monoclinic Ga$_{2}$O$_{3}$, H$_\text{i}$-Mg$_\text{Ga}$, charge 0, on the Ga site with 6 O at 1.94 to 2.07 Å, atom: Mg with 6 O at 1.97 to 2.19 Å, part of the defect | PBEsol ΔSCF on r²SCAN geometries (remark: such values missed their lab check, which had only other elements; the frozen core may make Mg's shifts 10 to 20% too large) | Mg 2p core-level binding energy shift relative to substitutional Mg on the Ga site in charge state -1: 0.71 eV
α-cristobalite SiO$_{2}$(101) terminated by 4.9 non-geminal single silanol groups per nm², reaction O-WF5* + Si2H6 → O-WHF4* + SiH2(SiH3)F (ligand swap with a co-reactant; following O-H* + WF6 → O-WF5* + HF; the grafted W is bonded to one O of the surface), 1.63 nm² simulation cell | transition-state theory on rev-vdW-DF2//r²SCAN+rVV10 (remark: not checked against measurements) | log10[k(300 °C)/s⁻¹], starting from the adsorbed state: 1.9 | log10[k(400 °C)/s⁻¹], starting from the adsorbed state: 3.3